First-principles data

Formula	Case	Theory	Remark	C_Q(¹¹⁵In) [MHz]
InGaZnO4 in the amorphous phase	In atom (bonded to 4 O; to 5 O without the defect; 2.29 Å from the defect) at an O vacancy (charge +2; the missing O was bonded to 2 In and 1 Zn; nearest metals In at 1.9 Å, In at 2.3 Å, Zn at 2.4 Å, Ga at 3.4 Å and Ga at 3.5 Å)	LAK on r2SCAN geometries	such values missed their lab check, which had only other elements; a learned potential made the glass; includes a lasting rearrangement of the glass	203